Computed values

At the optB86b-vdW level, a two-dimensional structure of AtNTh (#129) (number of layers: 2) shows an ionization potential of 5.7 eV. According to DFT-r2SCAN, the (010) surface of Ba2SeTe (Pmmn) (10.2 Å film) has an ionization potential of 4.3 eV. According to r²SCAN+rVV10, the (010) surface of HPbOI (Pnma) (10.4 Å film) has an ionization potential of 5.6 eV. At the DFT-r2SCAN level, the (11-20) facet of CSScY (#160) (film 7.1 angstroms in thickness) shows an ionization potential of 3.6 eV. At the DFT (LDA) level, the (001) facet of Ca2GeS4 (#70) (film 11.3 angstroms in thickness) shows an ionization potential of 6.3 eV. According to r²SCAN+D3(BJ)-ATM, a neutral Zr vacancy in a sheet of I4TiZr (36 atoms/cell) has an ionization potential of 4.4 eV. At the r²SCAN+D3(BJ)-ATM+SOC level, a sheet of SnZnS2 (Cm) (3 layers) (remark: doubtful) shows an ionization potential of 6.1 eV. According to r²SCAN+SOC, the (110) facet of BaSiSr (#216) (film 5.5 angstroms in thickness) has an ionization potential of 2.5 eV.